At the rev-vdW-DF2 level, Si3GeSn2 (space group P3m1) shows a V/N of 25.5 Å^3/atom.